According to GGA-PBEsol, the band of the antisymmetric C-H stretch of CH3 bonded to Si (the higher in wavenumber of 2 such; 3 modes per cell) at the reacting site after the step SiMe3(NMe2) → SiMe3* + NMe2* on clean α-Al2O3(0001) surface (1.4 nm² cell) (remark: not checked against measurements; the product may have lower forms) has an infrared intensity (per cell, field normal to the surface) of 0.1 km/mol.
According to rev-vdW-DF2, the band of the rock of CH3 bonded to C (2 modes per cell) at the reacting site before the step Et* + H* → C2H6 (earlier: C2H6 dissociates at a bond to H) on bare Ru(0001) (1.0 nm² cell) (remark: not checked against measurements) has an infrared intensity (per cell, field normal to the surface) of 0.9 km/mol.
At the r²SCAN+rVV10 level, the band of the Si-H stretch of SiH bonded to three Si (the higher in wavenumber of 2 such; 3 modes per cell) at the reacting site after the step Si-H* + SiMe3(NMe2) → Si-SiMe3* + HNMe2 on Si(111) with 100% of its topmost atoms present as Si–H (one H each) (1.2 nm² cell) (remark: not checked against measurements; this method's intensities are noisy on Si and Ge, and weak ones by twofold or more; the product may have lower forms) shows an infrared intensity (per cell, field normal to the surface) of 31 km/mol.
At the GGA-PBEsol level, the band of the rock of CH3 bonded to In (mixed with the motion of the slab's own bonds; 4 modes per cell) at the reacting site after the step O-H* + InMe3 → O-InMe2* + CH4 on hydroxylated (101) face of α-cristobalite SiO2 with 4.9 OH nm⁻² present as single silanols (1.6 nm² cell) (remark: not checked against measurements; the product may have lower forms; less sure, as it couples to atoms that were held; rough, from few k-points) shows an infrared intensity (per cell, summed over both in-plane directions) of 320 km/mol.